Calculated properties

Q: What does revPBE give for a (0001)-oriented surface of hcp Cu (6.2 Å film)?
A: The surface energy is 1.19 J/m².
Measurements on Cu (Fm-3m) find a mean surface energy of 1.78 J/m².

Task: estimate the DFT (PBE) result for a (110)-oriented surface of Si (Ia3̄, #206) (7.1 Å film, hydrogen-capped).
Answer: ionization potential 4.71 eV

Q: What does DFT (r2SCAN) give for a (110)-oriented surface of intermetallic NiRhCuAl (Pmm2, #25) (8.6 Å film)?
A: The work function is 4.93 eV.

Task: estimate the r²SCAN+rVV10 result for the tin hafnium oxide SnHfO₃ (R3̄, #148).
Answer: volume 16.9 Å³ per atom

Task: estimate the DFT (PBE) result for the tin germanide SnGe₃ (P3m1, #156).
Answer: volume 27.3 Å³ per atom

Q: What does DFT (PBE) give for As_{Sb} in lanthanum bismuth antimonide La₄BiSb (I4mm, #107) (1 in 5)?
A: The lattice constant a is 4.667 Å, the lattice constant c is 18.34 Å, the mean distance from the doped site to its 9 nearest neighbours is 3.297 Å and the change in volume per atom is -1.200 %.

Task: estimate the DFT (PBE) result for a (101̄0)-oriented surface of Ti₃CN₂ (P3̄m1, #164) (7.8 Å film) (remark: doubtful: the average over energy may be far from the value at the Fermi level itself, and can even change the other way).
Answer: density of states within about 0.2 eV of the Fermi level 0.403 states/eV per atom

Task: estimate the MACE-MPA-0 (machine-learned potential) result for a (010)-oriented surface of tantalum oxide Ta₂O₅ (Cmmm, #65) (13.0 Å film).
Answer: surface energy 0.69 J/m²